{"formula": "SiO2(101) surface (α-cristobalite) bearing 4.9 OH/nm² as single silanols", "case": "reaction OH* + EtSH → SEt* + H2O (surface group's replacement), surface supercell of 1.63 nm²", "xc": "transition-state theory on rev-vdW-DF2//r²SCAN+rVV10", "remark": "not checked against measurements", "lg(r/s⁻¹) per free surface site, gas → TS, 1 Torr, 100 °C": -12.5, "lg(r/s⁻¹) per free surface site, gas → TS, 1 Torr, 200 °C": -9.8, "lg(r/s⁻¹) per free surface site, gas → TS, 1 Torr, 300 °C": -8.0, "lg(r/s⁻¹) per free surface site, gas → TS, 1 Torr, 400 °C": -6.7, "log10 of the rate constant in s⁻¹ from the adsorbed state at 100 °C": -7.9, "log10 of the rate constant in s⁻¹ from the adsorbed state at 200 °C": -3.7}
{"formula": "clean Cu(111)", "case": "reaction [CH3S]* + HfCp(NMe2)3 → NMe2* + [CH3S]Hf(C5H5)(NMe2)2 (HfCp(NMe2)3 = (cyclopentadienyl)tris(dimethylamido)hafnium) at a full inhibitor layer of methanethiol (bound by MeSH → CH3S* + ½ H2; 6.1 per nm²), less one molecule per cell,, 1.48 nm² supercell, gas pressure 10 Pa", "xc": "transition-state theory on r²SCAN+rVV10", "remark": "not checked against measurements; with estimated vibrations", "log10 of the site-normalized net reaction rate in s⁻¹ at 150 °C, with competing channels neglected": -11.1, "log10 of the site-normalized net reaction rate in s⁻¹ at 250 °C, with competing channels neglected": -8.7, "log10 of the site-normalized net reaction rate in s⁻¹ at 350 °C, with competing channels neglected": -7.5}